Computed values

Crystal; Symmetry; Theory; Enthalpy of formation [eV per atom]
AlF7Ga2; Cmcm; r2SCAN+rVV10; -2.90